DFT results

CH3-precovered Mo(110) (3.6 CH3 per nm²) with adsorbed MoO2Cl2, 1.12 nm² cell by r²SCAN+rVV10//rev-vdW-DF2 (remark: the same calculation in rev-vdW-DF2 missed its lab check on clean surfaces; it may split as it lands) -> change in adsorption energy relative to the clean surface (positive = weaker binding) 0.33 eV